DFT results

Q: What does r2SCAN with spin–orbit coupling give for holes in Ca2SeS [R-3m]?
A: The largest ratio of power factor to scattering time at 300 K with a thermopower of at least 100 μV/K in magnitude is 5.2 ×10¹⁰ W/(m K² s).